Simulation summary

Task: estimate the BEEF-vdW result for CoTaScSi2 (C2/m, monoclinic).
Answer: density of states within about 0.2 eV of the Fermi level 0.668 states/eV per atom

Task: estimate the PBEsol result for NbFeO3 (R-3c, rhombohedral).
Answer: density of states within about 0.2 eV of the Fermi level 0.707 states/eV per atom, spin polarisation near the Fermi level -91.21 % and largest spin moment on one atom 3.142 μB

Q: What does r2SCAN+rVV10 give for Cu2Y2Li (P4/mbm, tetragonal) (4 GPa) (remark: doubtful)?
A: The density of states within about 0.2 eV of the Fermi level is 0.741 states/eV per atom.

Q: What does PBEsol give for ZrScP2 (R-3m, rhombohedral) (uniaxially strained by -1.2% along [0001])?
A: The density of states within about 0.2 eV of the Fermi level is 0.376 states/eV per atom, the mean Fermi velocity is 6.258 10⁵ m/s, the energy relative to the unstrained cell is 1.083 meV/atom and the uniaxial stress, positive in tension is -1.550 GPa.

Task: estimate the HSE06 result for AuCu4Ni2 (P-1).
Answer: density of states within about 0.2 eV of the Fermi level 0.296 states/eV per atom

Task: estimate the PBEsol result for Sn4Ru3 (R-3m, rhombohedral).
Answer: density of states within about 0.2 eV of the Fermi level 0.576 states/eV per atom, shear modulus (Hill average) 52.24 GPa, Young's modulus (Hill average) 140.7 GPa, elastic constant C11 228.4 GPa, elastic constant C12 112.6 GPa and elastic constant C13 116.7 GPa

Task: estimate the PBEsol+SOC result for CoW (Pm-3m) (remark: not the ground state).
Answer: density of states within about 0.2 eV of the Fermi level 1.834 states/eV per atom, largest spin moment on one atom 1.133 μB and largest orbital moment on one atom, in size 0.102 μB

Q: What does r2SCAN give for Bi5GeS4 (I4/m, tetragonal)?
A: The density of states within about 0.2 eV of the Fermi level is 0.538 states/eV per atom.

Q: What does optB88-vdW give for Cu2PtPdO4 (P2/m, monoclinic) (-3% axial strain along [001] at fixed cross-section)?
A: The density of states within about 0.2 eV of the Fermi level is 0.691 states/eV per atom.

Q: What does PBEsol+D3(BJ) give for half-Heusler CuMgSb (+3% isotropic strain within the (001) plane)?
A: The density of states within about 0.2 eV of the Fermi level is 0.138 states/eV per atom and the energy relative to the unstrained cell is 12.51 meV/atom.

Q: What does r2SCAN+SOC give for YTiCu6 (Pmm2)?
A: The density of states within about 0.2 eV of the Fermi level is 0.598 states/eV per atom.

Q: What does PBEsol give for GaIn2Mg (I-4m2, tetragonal)?
A: The density of states within about 0.2 eV of the Fermi level is 0.382 states/eV per atom and the mean Fermi velocity is 12.55 10⁵ m/s.